Within DFT-r2SCAN, tetragonal Ta2Ru5SiB2 (space group #127) is found to have an elastic constant C11 of 521 GPa, an elastic constant C12 of 221 GPa, an elastic constant C13 of 188 GPa, an elastic constant C33 of 535 GPa, an elastic constant C44 of 163 GPa and an elastic constant C66 of 189 GPa.